Simulation summary

ωB97X-D3(BJ) gives gaseous Bi(NMe2)2⁺ (singlet, cation of: bis(dimethylamido)bismuth) a Hirshfeld partial charge on bismuth of 0.79 e and a net Hirshfeld charge of each dimethylamido group of 0.11 e.
ωB97X-D3(BJ) predicts that gaseous BiBr⁺ (doublet, cation of: bismuth monobromide) has a Hirshfeld partial charge on bismuth of 0.91 e, a Hirshfeld partial charge on bromine of 0.09 e, a Hirshfeld spin on Bi of 0.90 and a Hirshfeld spin on Br of 0.10.
ωB97X-D3(BJ) predicts that gaseous Bi(OMe) (name: methoxobismuth) has a Hirshfeld partial charge on bismuth of 0.26 e, a sum of Hirshfeld atomic charges over the OCH3 ligand of -0.26 e, a Hirshfeld spin on Bi of 1.85 and a Hirshfeld spin population of the methoxide ligand of 0.15.
ωB97X-D3(BJ) predicts that gaseous BiF4⁺ (singlet, cation of: bismuth tetrafluoride) has a Hirshfeld partial charge on bismuth of 1.32 e and a Hirshfeld charge on each F atom of -0.08 e.
ωB97X-D3(BJ) gives gaseous BiOF⁺ (doublet, cation of: fluorooxobismuth) a Hirshfeld partial charge on bismuth of 1.27 e, a Hirshfeld partial charge on oxygen of -0.09 e, a Hirshfeld partial charge on fluorine of -0.18 e, a Hirshfeld spin on Bi of -0.01, a Hirshfeld spin on O of 0.99 and a Hirshfeld spin on F of 0.02.
ωB97X-D3(BJ) predicts that gaseous BiMe (name: methylbismuth) has a Hirshfeld partial charge on bismuth of 0.12 e, a net Hirshfeld charge on the Me ligand of -0.12 e, a Hirshfeld spin on Bi of 1.91 and a Hirshfeld spin on the Me ligand of 0.10.
ωB97X-D3(BJ) gives gaseous Bi(SiH3)3⁻ (doublet, anion of: tris(silyl)bismuth) a Hirshfeld partial charge on bismuth of -0.17 e, a least positive Hirshfeld charge on one silyl ligand of -0.32 e, a most positive Hirshfeld charge on one silyl ligand of -0.19 e, a Hirshfeld spin on Bi of 0.34, a lowest Hirshfeld spin population on one silyl ligand of 0.04 and a highest Hirshfeld spin population on one silyl ligand of 0.30.
ωB97X-D3(BJ) predicts that gaseous BiPh2⁻ (singlet, anion of: diphenylbismuth) has a Hirshfeld partial charge on bismuth of -0.21 e and a Hirshfeld charge on each phenyl ligand of -0.40 e.